Computed values

hybrid DFT (HSE06) predicts that wurtzite AlN doped with Zn on 12.5% of cation sites and charge-compensated by vacancies on 4.17% of the N sites (no applied stress, one SQS realization with cell contents Al42Zn6N46) has a longitudinal wave velocity along the c axis at constant electric displacement of 10.06 km s⁻¹.
DFT (PBEsol) gives ZrO2 (polar orthorhombic Pca2₁) doped with Lu on 6.25% of the cation sublattice and charge-balanced by vacancies on 1.56% of O sites ((001) film, εxx = εyy = -2%, single SQS cell (Zr30Lu2O63)) (remark: not checked against measurements) a cell length a of 5.155 Å, a b-axis lattice constant of 4.960 Å and a lattice constant c of 5.165 Å.
RPBE//rev-vdW-DF2 gives the reaction CH3C(CH3)O* → CH3C(CH2)O* + H* on Mo(110) (remark: not checked against measurements) a reaction energy at infinite separation of the adsorbed species of -0.56 eV.
r2SCAN-D4//ωB97X-D3(BJ) gives an intermediate of the gas-phase ligand exchange Cu(P(CH3)3)(acac) + AlH3 → CuH(P(CH3)3) + AlH2(acac) (singlet, with both the old and the new bonds; acac: acetylacetonate) (remark: not checked against measurements) an enthalpy change from the free reactants at 298 K of -166.2 kJ mol⁻¹.
transition-state theory with Eckart tunneling on PW6B95-D3(BJ)//ωB97X-D3(BJ) gives the reaction of BBr3 with HCl to form BBr2Cl and HBr in the gas phase (remark: the same calculation in ωB97M-V missed its lab check on rates) a log10 of the high-pressure-limit rate constant (cm³ molecule⁻¹ s⁻¹) at 100 °C of -24.4, a log10 of the high-pressure-limit rate constant (cm³ molecule⁻¹ s⁻¹) at 200 °C of -22.0, a log10 of the high-pressure-limit rate constant (cm³ molecule⁻¹ s⁻¹) at 300 °C of -20.3 and a log10 of the high-pressure-limit rate constant (cm³ molecule⁻¹ s⁻¹) at 400 °C of -19.2.
LAK on r2SCAN geometries predicts that an In atom (bonded to 6 O at 2.14 to 2.28 Å) in a-InGaO (In:Ga = 3:1) (pristine, quenched model 3) (remark: such values missed their lab check, which had only other elements; a learned potential made the glass) has a ¹¹⁵In quadrupole coupling C_Q (eQV_zz/h) of 201 MHz.
r2SCAN+rVV10 gives the reaction C5H13O2Si* + H* → C3H8 + C2H6O2Si* at a full inhibitor layer of trimethoxy(propyl)silane (bound by Si(nPr)(OMe)3 + H* → SiC5H13O2* + CH4O; 2.0 per nm²) on amorphous TiO2 with 4.1 OH per nm² (1.46 nm² cell) (remark: one patch of a glass that a learned potential made; other bonds change too) a Bader charge of the reacting O atom at the transition state of -1.33 e, a Bader charge of the reacting H atom at the transition state of 0.47 e, a Bader charge of the reacting Si atom at the transition state of 3.27 e and a Bader charge of the reacting C atom at the transition state of -0.62 e.
B2GP-PLYP-D3(BJ)//ωB97X-D3(BJ) predicts that the gas-phase dissociative ionization e⁻ + InBr3(PMe3) → InBr2(PMe3) + Br⁺ + 2 e⁻ (remark: not checked against measurements) has a 0 K thermochemical threshold energy of 15.21 eV.